DFT-PBEsol predicts that a neutral Ga-on-In antisite in a sheet of InGa3Se3S (32-atom cell) has a VBM depth below vacuum of 5.9 eV.
WC predicts that rhombohedral Cs6BiSbTe6 (space group R3m) (remark: doubtful: it includes the strain energy of another functional's geometry) has a Cs3SbTe3–Cs3BiTe3 mixing energy (R3m endmembers as reference) of 0.691 meV per atom.
SG4 predicts that a substitutional Sb impurity at the Si site (SbSi) (site 3 of 5) in monoclinic Ge3Si5 (space group P2/m) (site fraction 1/20) has an energy of substitution of 0.8 eV.
r²SCAN+rVV10 gives a neutral missing As atom (VAs) in rhombohedral RbK2Cu3As2 (space group R-3m) (simulation box of 32 atoms) (remark: doubtful: the moment doesn't fit the electron count, so bands are partly filled on this k-mesh) a total magnetization of the cell of 0.829 μB and a largest local magnetic moment (spin contribution) of 0.032 μB.
SOGGA11 gives Zn2SnSeS3 (space group Cm) a hole effective mass (harmonic mean over directions) of 0.748 m0, a median optical transition energy of 5.776 eV and a Zn2SnSe4–Zn2SnS4 mixing energy (P-42m endmembers as reference) of 4.436 meV per atom.
DFT-HSE06 gives rhombohedral barium zirconate (10-10) (space group R-3c) (6.8 Å slab) a VBM depth below vacuum of 6.5 eV.
DFT-r2SCAN predicts that a substitutional Mo impurity at the Ti site (MoTi) (site 1 of 2) in orthorhombic BTO (space group C2221) (site fraction 1/6) has a cell parameter a of 5.749 Å, a b-axis length of 9.959 Å, a lattice parameter c of 13.99 Å, a ⟨d⟩ from the doped site to its 6 NNs of 2.014 Å and a relative change in volume per atom of 0.274 %.
DFT-PBEsol gives neutral F in an interstitial position (F_i) in trigonal Cd2ZnS2Se (space group P3m1) (simulation box of 24 atoms) (remark: doubtful: the moment doesn't fit the electron count, so bands are partly filled on this k-mesh) a total magnetization of the cell of 0.549 μB and a largest local magnetic moment (spin contribution) of 0.059 μB.
PET-OMAD-S (machine-learned potential) predicts that Sr2Ag (space group Pnma) has a bulk modulus K of 19 GPa.
DFT-PBEsol gives tetragonal ThCuPO (100) (space group P4/nmm) (3.9 Å slab) a work function Φ of 3.9 eV.
DFT-PBEsol predicts that monoclinic Ti2Ag (space group P2/m) has a cell volume per atom of 16 Å³ per atom.
DFT-r2SCAN gives tetragonal FeCoPt2 (space group I4/mmm) a DOS near E_F (about ±0.2 eV) of 0.425 states/eV per atom, a mean magnitude of the group velocity on the Fermi surface of 5.705 10⁵ m/s, a spin polarisation near the Fermi level of -30.41 % and a largest local magnetic moment (spin contribution) of 3.284 μB.
TM predicts that neutral interstitial Bi (Bi_i) in cubic Y4Bi3 (space group I-43d) (simulation box of 28 atoms) has a DOS near E_F (about ±0.4 eV) of 0.799 states/eV per atom.
DFT-r2SCAN predicts that tetragonal Ca5Bi2O2 (space group P4/mmm) has a heat of formation of -2.0 eV atom⁻¹.
optB88-vdW predicts that a neutral missing Zn atom (VZn) in cubic RhZnSb (space group F-43m) (24-atom host supercell, chemical potentials taken from the elemental phases) (remark: doubtful: it includes the strain energy of another functional's geometry) has a formation enthalpy of 0.8 eV.
r²SCAN+D3(BJ) predicts that trigonal CdZn5SSe5 (space group P3m1) has a calculated largest E_g near the Fermi energy of 1.844 eV and a calculated energy separation between the highest filled and lowest empty states of 1.844 eV.